First-principles data

| Formula | Space group | Case | Method | Formation energy [eV] |
|---|---|---|---|---|
| Ge3N4 | I-43d | neutral Li interstitial, 28-atom cell, from the pure elements | DFT (PBEsol) | 2.38 |
| L12 Cu3Au | Pm-3m | v_Au×, 32-atom cell, Cu-rich | DFT (r2SCAN) | 1.39 |